First-principles data

## orthorhombic GeO₂ in Pnma
GW (G0W0 from r2SCAN) results
calculated band gap: 5.74 eV
experiment: GeO2 (amorphous): optical gap 5.6 eV (absorption edge, fused glass)

## monoclinic SrGaTaO₅ in C2/c, (010) surface, film 9.2 angstroms in thickness
HSE06 results
calculated band gap: 2.88 eV

## tetragonal Mg₄ScSe₅ in I4/mmm, (100) surface, film 5.8 angstroms in thickness
HSE06 results
calculated band gap: 0.00 eV

## Sr2CdSb2 in Cmc21, (110) surface, 9.1 Å film
HSE12 results
calculated band gap: 1.40 eV

## Tl2SeBr6 in I4/m
GAM results
calculated band gap: 1.88 eV

## orthorhombic IrFe₃Ru₅ in Imm2
HSE06 results
calculated band gap: 0.00 eV

## trigonal In₃PSb₂ in P3̄m1, (112̄0) surface, film 6.0 angstroms in thickness
HSE06 results
calculated band gap: 0.00 eV

## tetragonal BaScAu in P4/nmm, (100) surface, film 12.0 angstroms in thickness
HSE12s+SOC results
calculated band gap: 0.00 eV

## tetragonal LiUN₂ in I4₁/amd
mBEEF results
calculated band gap: 0.00 eV

## hexagonal SrO in P6₃/mmc, (101̄1) surface, film 6.0 angstroms in thickness
N12-SX results
calculated band gap: 2.99 eV
experiment: bulk SrO (Fm-3m): band gap 5.8 eV

## tetragonal ScAlV₂O₈ in I4̄m2
LDA+U results
calculated band gap: 2.76 eV

## tetragonal Cs₂MnF₂Cl₄ in I4/mmm
r2SCAN+rVV10 results
calculated band gap: 1.48 eV